According to MEAM (force field), Mn3Fe intermetallic (No. 194) has a volume of 12.2 Å³/atom. According to HSE, a vanadium-for-Mn substitution in chromium manganese arsenide CrMnAs (No. 129) (1 in 8) has a substitution energy of -0.41 eV. According to PET-MAD-S 1.6 (machine-learned potential), RuIr3 intermetallic (No. 221) has a formation energy from the elements of -0.02 eV per atom. According to r²SCAN, RhZnBi4 (P4/mmm) has a bulk modulus of 69 GPa. According to HISS, the titanium niobium nitride Ti7NbN8 (No. 166) has a N(E) within ~0.4 eV of EF of 0.315 states/eV per atom. At the r²SCAN level, the (10-11) surface of uranium nitride U2N3 (No. 164) (8.3 Å film) (remark: doubtful: it includes the strain energy of another functional's geometry) shows a surface formation energy of 1.59 J/m². According to r²SCAN, a neutral Zr vacancy (11-fold site) in Zr5Zn2Sn (Fmmm) (32-atom cell, from the pure elements) (remark: doubtful: it includes the strain energy of another functional's geometry) has a defect formation energy of 2.07 eV. At the r2SCAN+D3(BJ) level, WCl3Br (No. 12) shows a cell parameter a of 12.14 Å, a lattice parameter b of 6.605 Å, a length of lattice vector c of 8.040 Å and a conventional unit-cell parameter β of 130.4 deg. According to MACE-MPA-0+D3(BJ) (machine-learned potential), the Zn3Hg2Se4Te (010) surface (No. 160) (4.2 Å film) has a surface formation energy of 0.33 J/m². At the HSE level, a slab cut parallel to the (100) plane of iron cobalt germanide FeCo4Ge (about 15 Å thick (on the ordered crystal's own axes)) shows a N(E) within ~0.2 eV of EF of 0.213 states/eV per atom, a near-EF spin polarization of 1.58 % and a largest local magnetic moment (spin contribution) of 3.192 μ_B. At the HISS level, CuV2O6 (P-1) shows a theoretical band gap Eg of 4.09 eV. At the DFT-LDA level, a Ta-for-Hf substitution in HfVMn4 intermetallic (No. 216) (1 in 4) (remark: doubtful) shows a net spin magnetization integrated over the cell of 0.027 μ_B and a largest local magnetic moment (spin contribution) of 0.002 μ_B. At the PET-OMat-S (machine-learned potential) level, Cd substituting for Ga in Ca2AuGa (Fm-3m) (1 in 8) shows a substitution energy of 0.03 eV. At the r²SCAN level, the (010) surface of Sc4AsTe4 (C2/m) (6.0 Å film) shows a N(E) within ~0.2 eV of EF of 0.445 states/eV per atom. According to SOGGA, the (10-10) surface of U4ReOsAl6 intermetallic (No. 164) (13.6 Å film) has a N(E) within ~0.2 eV of EF of 1.556 states/eV per atom, a near-EF spin polarization of 11.97 % and a largest local magnetic moment (spin contribution) of 1.105 μ_B. According to GGA-PBEsol, a Co-for-Ru substitution (site 1 of 2) in calcium ruthenium oxide Ca2Ru2O7 (No. 74) (1 in 8) has a substitution energy of 0.92 eV. According to BLYP, an As-for-S substitution in rubidium nickel sulfide Rb2NiS2 (No. 71) (25% As) has a theoretical gap between the highest occupied and lowest unoccupied levels of 0.062 eV. At the GGA-PBEsol level, a slab cut parallel to the (001) plane of BaMgAg intermetallic (about 9 Å thick (on the ordered crystal's own axes), with Eu for the outermost Ba) shows a near-EF spin polarization of 13.89 % and a largest local magnetic moment (spin contribution) of 6.952 μ_B. At the PBE0-1/3 level, a Pt-for-Mo substitution (site 1 of 2) in α-MoNiO4 (1 in 4) shows a net spin magnetization integrated over the cell of 8 μ_B and a largest local magnetic moment (spin contribution) of 1.747 μ_B. At the rVV10 level, a nanosheet of Zr2Se3Te (No. 12) (2 layers) shows a cleavage energy of 0.41 J/m². At the HSE12 level, the SrSeO3 (100) surface (No. 11) (8.4 Å film) shows an electron affinity (EA) of 0.71 eV. At the SG4 level, the (100) surface of MgZr2As2 (P4/mbm) (14.6 Å film) (remark: doubtful: it includes the strain energy of another functional's geometry) shows a surface formation energy of 1.64 J/m². At the LDA+U level, the (111) surface of TbTl3 intermetallic (No. 221) (5.4 Å film) (remark: not the ground state; doubtful: the cells may be in different spin or electronic states, so their differences needn't come from the stated change) shows a N(E) within ~0.2 eV of EF of 0.823 states/eV per atom, a near-EF spin polarization of 21.42 % and a largest local magnetic moment (spin contribution) of 6.031 μ_B. At the r²SCAN level, Mg3Ir2Cu intermetallic (No. 65) shows a N(E) within ~0.2 eV of EF of 0.225 states/eV per atom. According to r²SCAN, a Cr-for-Al substitution (site 2 of 3) in Al4CO4 (No. 36) (1 in 24) has a net spin magnetization integrated over the cell of 3 μ_B and a largest local magnetic moment (spin contribution) of 2.473 μ_B. At the AM05 level, PdAu12Ag3 intermetallic (No. 123) shows a N(E) within ~0.4 eV of EF of 0.306 states/eV per atom. According to r²SCAN, the (100) surface of barium indium germanide Ba3In2Ge2 (No. 71) (8.9 Å film) has a surface formation energy of 0.69 J/m². According to DFT-LDA, the (100) surface of mercury zinc telluride HgZn4Te5 (No. 44) (4.3 Å film) has an electron affinity (EA) of 3.16 eV. According to r2SCAN+SOC, the (110) surface of rhodium platinum germanide RhPtGe (No. 216) (4.1 Å film) has a theoretical band gap Eg of 0.00 eV. According to HSE, Se substituting for Ru in RuO2 (Pa-3) (12.5% Se) has a N(E) within ~0.4 eV of EF of 0.230 states/eV per atom. At the r2SCAN+SOC level, MgY2Rh intermetallic (No. 123) shows a N(E) within ~0.4 eV of EF of 0.699 states/eV per atom. According to HSE06+D3(BJ), a Nb-for-vanadium substitution in 1T-VSe2 (No. 164) (1 in 9) has a N(E) within ~0.4 eV of EF of 0.198 states/eV per atom, a near-EF spin polarization of 57.05 %, a net spin magnetization integrated over the cell of 9.745 μ_B and a largest local magnetic moment (spin contribution) of 1.610 μ_B.